Simulation summary

formula	case	method	remark	C 1s binding energy (referenced to the vacuum level of the adsorbate-free surface, calibrated to one measured line) [eV]
dehydrated amorphous SiO2 with strained, exposed Si sites and 1.4 free OH/nm²	C atom (in C2H4; bonded to 2 H and C, and to O of the surface) of reacted C2H4 (inserted into a surface Si-O bond), surface coverage 0.69 nm⁻²	PBEsol ΔSCF on r2SCAN+rVV10 geometries	its lab check passed, but had no case like this; one small patch, and a learned potential made the glass; the surface is metastable, as it has a lower form; other products may be lower	292.35